DFT results

Within r2SCAN, a Zn atom (bonded to 4 O; 3.83 Å from the defect) at an O vacancy (charge +2; the missing O was bonded to 2 In and 2 Zn; nearest metals Zn at 2.0 Å, Zn at 2.4 Å, In at 2.4 Å, In at 2.7 Å and Zn at 3.0 Å) in amorphous In-Ga-Zn oxide (In:Ga:Zn = 5:1:6) (remark: not checked against measurements; a learned potential made the glass; without the cell's charged background, about 0.2 eV higher per unit of positive charge; with the core hole its sign may differ) is found to have an initial-state Zn 1s binding-energy shift (relative to its element's mean in the defect-free film) of 0.08 eV and an initial-state Zn 1s binding-energy shift (relative to the same atom without the defect) of 0.27 eV. A Zn atom (bonded to 3 O; to 4 O without the defect; 2.63 Å from the defect) at an O vacancy holding one H (charge +1; as H on metal; the missing O was bonded to 1 In, 1 Ga and 2 Zn; nearest metals Zn at 1.6 Å, In at 2.2 Å, Zn at 2.6 Å, Ga at 3.1 Å and In at 3.4 Å) in InGaZnO<sub>4</sub> quenched into the amorphous state at 270 K ps⁻¹ was studied in r2SCAN (remark: not checked against measurements; a learned potential made the glass; includes a lasting rearrangement of the glass; without the cell's charged background, about 0.2 eV higher per unit of positive charge; with the core hole its sign may differ), where its initial-state Zn 1s binding-energy shift (relative to its element's mean in the defect-free film) equals 0.80 eV and its initial-state Zn 1s binding-energy shift (relative to the same atom without the defect) equals 0.47 eV. Within r2SCAN, a Zn atom (bonded to 4 O; 3.91 Å from the defect) at an O vacancy holding one H (charge -1; as H on metal; the missing O was bonded to 4 Zn; nearest metals Zn at 1.1 Å, Zn at 1.6 Å, Zn at 2.2 Å, Zn at 3.2 Å and Zn at 3.3 Å) in a-InGaZnO (In:Ga:Zn = 1:1:4) (remark: not checked against measurements; a learned potential made the glass; metals trap two of the electrons, and in HSE06 such forms are almost never as stable as charge +1; includes a lasting rearrangement of the glass; without the cell's charged background, about 0.2 eV higher per unit of positive charge; with the core hole its sign may differ) is found to have an initial-state Zn 1s binding-energy shift (relative to its element's mean in the defect-free film) of -0.21 eV and an initial-state Zn 1s binding-energy shift (relative to the same atom without the defect) of -0.17 eV. Within r2SCAN, a Zn atom (bonded to 4 O; 3.68 Å from the defect) at an O vacancy (charge +2; the missing O was bonded to 3 In and 1 Zn; nearest metals Zn at 1.7 Å, In at 2.6 Å, In at 2.7 Å, In at 2.8 Å and Zn at 3.2 Å) in indium zinc oxide (amorphous, 1 In per 3 Zn) (remark: not checked against measurements; a learned potential made the glass; includes a lasting rearrangement of the glass; without the cell's charged background, about 0.2 eV higher per unit of positive charge; with the core hole its sign may differ) is found to have an initial-state Zn 1s binding-energy shift (relative to its element's mean in the defect-free film) of 0.09 eV and an initial-state Zn 1s binding-energy shift (relative to the same atom without the defect) of 0.04 eV. A Zn atom (bonded to 5 O; to 4 O without the defect; 3.16 Å from the defect) at interstitial H (charge +1; as a hydroxyl; nearest metals Zn at 2.3 Å, Zn at 2.4 Å, Ga at 2.5 Å, Zn at 2.5 Å and Zn at 2.6 Å) in gallium zinc oxide (amorphous, 1 Ga per 2 Zn) was studied in r2SCAN (remark: not checked against measurements; a learned potential made the glass; without the cell's charged background, about 0.2 eV higher per unit of positive charge; with the core hole its sign may differ), where its initial-state Zn 1s binding-energy shift (relative to its element's mean in the defect-free film) equals 0.13 eV and its initial-state Zn 1s binding-energy shift (relative to the same atom without the defect) equals -0.17 eV.